Simulation summary

Within PBEsol, cubic SrF2 (Fm-3m) is found to have a lowest q = 0 optical phonon frequency ν_opt (minus sign if imaginary) of 214.2 1/cm, an average κL at 300 K of 8.233 W m⁻¹ K⁻¹ and an orientation-averaged phonon thermal conductivity at 300 K for isotopically pure material of 8.244 W m⁻¹ K⁻¹. Experiment gives it a thermal conductivity of 8.3 W/(m K) (cubic, single crystal, 300 K).